Simulation summary

Ga4In2O9 (P63/mcm, hexagonal) was studied in r²SCAN, where its m*_DOS,e equals 0.23 mₑ, its m*e along the lightest axis equals 0.23 mₑ, its effective electron mass mn* in the direction of largest mass equals 0.24 mₑ, its energy separation to the next conduction band at the CBM equals 2.27 eV, its DOS effective mass md* for holes equals 6.13 mₑ and its hole effective mass in the lightest direction equals 1.36 mₑ.
In experiments on Nb2O5 (C2/c), the density is 5.29 g/cm³ (B, X-ray). In experiments on Nb2O5 (phase not stated), the cohesive energy is 6.79 eV per atom. zeta-Nb2O5 was studied in r²SCAN, where its ρ_calc equals 5.22 g cm⁻³, its E_hull (compound itself excluded from the hull) equals -75 meV per atom and its cohesive energy Ec equals 6.76 eV atom⁻¹.